Calculated properties

LAK on r2SCAN geometries predicts that an O atom (bonded to 1 In and 2 Ga; 3.95 Å from the defect) at interstitial H (charge +1; as a hydroxyl; nearest metals Ga at 2.3 Å, In at 2.5 Å, In at 2.5 Å, Ga at 2.6 Å and Ga at 2.8 Å) in non-crystalline In–Ga–Zn oxide with [In]:[Ga]:[Zn] = 1:4:1 (remark: such values missed their lab check; a learned potential made the glass) has a nuclear quadrupole coupling constant C_Q of ¹⁷O of 4.87 MHz.
r²SCAN predicts that an O-for-Ge substitution in zinc-blende GeSi (ordered supercell, q = -1, 1 unpaired electron, off-site O (interstitial–vacancy-like)) has an on-site spring constant k_min of oxygen in the most compliant direction of 2.4 eV/Å², an O self-force constant in the principal direction of intermediate stiffness of 4.8 eV/Å² and an on-site IFC of O (stiffest axis) of 37.9 eV/Å².